[DFT-r2SCAN] Ba2AlNpS6 in Fm-3m, no. 225: Ba 5d PDOS at EF (states/eV/Ba atom) = 0.011, Al 3p PDOS at EF (states/eV/Al atom) = 0.045, Np 6d PDOS at EF (states/eV/Np atom) = 0.032, Np 5f PDOS at EF (states/eV/Np atom) = 1.13, S 3p PDOS at EF (states/eV/S atom) = 0.067
[DFT-r2SCAN] La6InSb in P4/mmm, no. 123: occupation n_5p per In atom = 2.2, centre of gravity of the occupied In 5p states with respect to the Fermi energy = -1.18 eV, occupation n_5s per Sb atom = 1.5, centre of gravity of the occupied Sb 5s states with respect to the Fermi energy = -9.45 eV, occupation n_5p per Sb atom = 3.5, centre of gravity of the occupied Sb 5p states with respect to the Fermi energy = -2.86 eV
[DFT-r2SCAN] Ba2Mg4In3Sn in P-4m2, no. 115: Ba 5d PDOS at EF (states/eV/Ba atom) = 0.64, In 5s PDOS at EF (states/eV/In atom) = 0.067, In 5p PDOS at EF (states/eV/In atom) = 0.86, Sn 5s PDOS at EF (states/eV/Sn atom) = 0.049, Sn 5p PDOS at EF (states/eV/Sn atom) = 0.71
[r2SCAN+rVV10] TaSe2 in C2/m, no. 12: hole density-of-states effective mass = 1.8 m₀, effective DOS Nv (T = 300 K) = 6e+19 per cm³, valence-band separation Ev1 − Ev2 = 1.15 eV